Simulation summary

## monoclinic Cd2N4WZn [Pc], -1.5% biaxial strain in the (001) plane
r²SCAN results
calculated energy band gap: 1.85 eV

## monoclinic Au3IrPd2 [C2/m], -0.8% biaxial strain in the (100) plane
PBEsol results
calculated energy band gap: 0.00 eV

## monoclinic MoReS2Se2 [Cm], +1.6% biaxial strain in the (100) plane
LAK results
calculated energy band gap: 0.00 eV

## trigonal niobium monotelluride [P-3m1]
HSE06 results
calculated energy band gap: 0.00 eV